Calculations on orthorhombic antipolar HfO₂ (space group No. 61, Pbca) containing gallium on 12.5% and niobium on 12.5% of its cation sites (0 GPa, Hf₂₄Ga₄Nb₄O₆₄ quasirandom supercell, single configuration) with r2SCAN+rVV10 (remark: not checked against measurements) yield a computed energy band gap (counting any defect levels) of 3.42 eV. With r2SCAN+rVV10, we obtain for a vertical stack of monolayer WS₂ (top) and polar monolayer CuGaP₂Se₆ (bottom) (2×2/1×1 interface, polar sheet strained to commensurability, its P toward WS₂, Cu-side contact) (remark: not checked against measurements) a computed energy band gap of 1.31 eV. Calculations on wurtzite GaN with Zn on 8.33% of the cation sites and Ta on 4.17% of the cation sites (stress-free, one quasi-random Ga42Zn4Ta2N48 cell) with HSE06 (remark: this method missed its lab check) yield a computed energy band gap (counting any defect levels) of 2.96 eV. Calculations on Sc-substituted wurtzite GaN (41.7% cation-site substitution) ((0001) film, -3% biaxial strain, one Ga₂₈Sc₂₀N₄₈ SQS) with r2SCAN+rVV10 (remark: the same calculation in HSE06 missed its lab check) yield a computed energy band gap (counting any defect levels) of 3.23 eV. Calculations on monoclinic (P21/c) Hf0.5Zr0.5O2 with W on 12.5% of the cation sites and compensating vacancies on 6.25% of the cation sites (stress-free, one quasi-random Zr14Hf12W4O64 cell) with HSE06 on r2SCAN+rVV10 geometries (remark: not checked against measurements) yield a computed energy band gap (counting any defect levels) of 4.16 eV. With r2SCAN+rVV10, we obtain for monoclinic (P21/c) HfO2 with Si on 6.25% of the cation sites (clamped to the polar phase's (001) plane at +3% biaxial strain, in its own lowest orientation, one quasi-random Hf30Si2O64 cell) (remark: not checked against measurements) a computed energy band gap (counting any defect levels) of 4.63 eV. Calculations on polar orthorhombic (Pca21) ZrO2 with Ti on 6.25% of the cation sites ((111) film at +2% biaxial strain, one quasi-random Zr30Ti2O64 cell, uniform polarization reversal with oxygen crossing the cation planes, through Pbcm) with HSE06 on r2SCAN+rVV10 geometries yield a computed energy band gap (at the transition state) of 4.64 eV. Calculations on HfO₂ in the orthorhombic Pbcn structure with 6.25% Sm on the cation sublattice and 1.56% charge-compensating vacancies on the O sublattice (0 GPa, Hf₃₀Sm₂O₆₃ quasirandom supercell, single configuration) with r2SCAN (remark: not checked against measurements; 4f levels left out) yield a computed energy band gap (counting any defect levels) of 4.23 eV. With HSE06 on r2SCAN+rVV10 geometries, we obtain for wurtzite-type Al₀.₇₅Sc₀.₂₅N doped with magnesium on 4.17% of the cation sites and oxygen on 4.17% of the anion sites (stress-free, one Al₃₄Sc₁₂Mg₂N₄₆O₂ SQS, most favourable unconstrained ferroelectric reversal path identified in a cell of 48 f.u.) a computed energy band gap (at the transition state) of 3.89 eV. Calculations on monoclinic P21/c HfO₂ with 6.25% cation-site Cd doping and 3.12% of O sites vacant for charge compensation (0 GPa, Hf₃₀Cd₂O₆₂ quasirandom supercell, single configuration) with HSE06 on r2SCAN+rVV10 geometries (remark: not checked against measurements) yield a computed energy band gap (counting any defect levels) of 4.76 eV. With HSE06 on r2SCAN+rVV10 geometries, we obtain for La-doped tetragonal (P42/nmc) HfO₂ with La on 12.5% of cation sites and compensating vacancies on 3.12% of O sites (lattice-matched to the polar phase's (111) plane under +2% biaxial strain, own minimum-energy orientation, cation disorder from a single Hf₂₈La₄O₆₂ SQS) (remark: not checked against measurements; the tetragonal cell is distorted, and is tetragonal only on average) a computed energy band gap (counting any defect levels) of 5.80 eV. Calculations on rutile TiO₂–GeO₂ with (001) superlattice ordering (P4̄21m phase, 2/2 cation-layer periodicity, no external stress) with HSE06 on r2SCAN+rVV10 geometries (remark: not checked against measurements) yield a computed energy band gap of 3.29 eV. Calculations on aluminum-doped ZrO₂ in the polar Pca2_1 phase, Al on 6.25% of cation sites with compensating V_O on 1.56% of O sites (film orientation (001), biaxial strain -2%, one Zr₃₀Al₂O₆₃ SQS, switching path: uniform, via tetragonal) with HSE06 on r2SCAN+rVV10 geometries yield a computed energy band gap (at the transition state) of 5.12 eV. With LDA, we obtain for Zn-Hf codoped zincblende AlN with 25% and 25% of the cations replaced, respectively (0 GPa, Al₂₄Zn₁₂Hf₁₂N₄₈ quasirandom supercell, single configuration) (remark: the same calculation in HSE06 missed its lab check) a computed energy band gap (counting any defect levels) of 1.33 eV. Calculations on P42/nmc HfO₂ containing 6.25 cation% Sc, compensating O vacancies on 1.56% and further uncompensated O vacancies on 1.56% of the O sites (0 GPa, Hf₃₀Sc₂O₆₂ quasirandom supercell, single configuration) with PBEsol (remark: not checked against measurements; the tetragonal cell is distorted, and is tetragonal only on average) yield a computed energy band gap (counting any defect levels) of 1.20 eV. Calculations on a 5-layer stack of H-MoTe2 in AbA BcB CaC AbA BcB stacking (site order: bottom to top, uppercase = anion) with HSE06 on r2SCAN+rVV10 geometries (remark: not checked against measurements) yield a computed energy band gap of 1.28 eV.